## Pr₂HfAs₂F₄ (P-3m1, #164)
PBEsol with Hubbard-I f levels results
calculated band gap in the Hubbard-I approximation (zero or set by a 4f level): 0.00 eV

## NaBiSe₂ (Fd-3m, #227)
r2SCAN+rVV10 results
K_0: 42 GPa

## CS₂(021) (Cmce, #64)
r2SCAN+rVV10 results
γ_surf: 0.12 J/m²

## KNbS₂ (P6₃/mmc, #194)
r2SCAN with the gap of HSE06, with independent particles results
imaginary part of the film's refractive index at 248 nm: 1.43
Re(ñ) of the film at 248 nm: 3.05

## Nb₃C(021) (Pmmn, #59)
r2SCAN results
vacuum work function: 3.95 eV

## BaSr7Ac8Ga8Ti8O48 (F-43m), no spin
PBE0 results
atomic volume: 12.1 Å³ per atom

## AcTe₂S (Cmcm, #63)
r2SCAN+rVV10 results
volumetric mass density: 7.05 g/cm³
decomposition energy (negative if stable): -43 meV per atom
energy of cohesion: 4.51 eV atom⁻¹
N(E_F): 0.16 per eV per atom

## TaMo(010) (Cmmm, #65)
r2SCAN results
vacuum work function: 4.67 eV

## Cu₃Pa₇O₁₉ (P6₃/m, #176)
r2SCAN+U results
ΔE_f: -3.40 eV atom⁻¹

## MoSb₂ (C2/m, #12)
r2SCAN+rVV10 results
volumetric mass density: 8.85 g/cm³
energy of cohesion: 3.88 eV atom⁻¹
N(E_F): 0.311 per eV per atom

## Na₂BaGa₂O₂N₂ (P4₂/m, #84)
HSE06 results
calculated E_gap: 2.67 eV

## HfZr5N6 (C2/m)
linear response in r2SCAN results
EPC constant λ: 0.83

## Sn3Ta2O6 (P63/mcm)
r2SCAN+rVV10, for the best-conducting or the mean polarisation results
lowest plasmon energy for the most conductive or the average polarisation: 4.19 eV

## YCo₃O₆ (C2/c, #15), temperature: 300
Boltzmann equation in PET-MAD, on a structure that the potential relaxed and DFT didn't results
mean lattice thermal conductivity κ_L at 300 K (BTE, machine learning potential): 25.32 W m-1 K-1
κ_L along the highest-κ_L direction (BTE, MLIP, 300 K): 34.05 W m-1 K-1
lattice contribution to the thermal conductivity at 300 K, minimized over direction (Boltzmann equation, ML interatomic potential): 10.41 W m-1 K-1
max/min LTC anisotropy at 300 K (MLIP-BTE): 3.27
average isotopically pure lattice thermal conductivity at 300 K (BTE, machine-learning potential): 25.34 W m-1 K-1
mean ratio of phonon linewidth to phonon frequency at 300 K from the Boltzmann equation with MLIP force constants: 0.54 %

## Ag₃Sn₂Ge₃P₆ (I-43m, #217), temperature: 900, bands: hse06, carriers: electrons, doping: 19
phonons at Γ and the response to a field (r2SCAN) results
ε_s (AMSET input): 23.7
effective polar optical phonon energy ħω_po: 16 meV

## MnFeSi2 (P21)
r2SCAN results
maximum atomic magnetic moment μ_max: 2.16 Bohr magnetons
magnetisation μ_0M: 0.80 T
magnitude of the spin polarization at the Fermi level: 72 %
E(lowest non-FM order) − E(FM): 6 meV per magnetic atom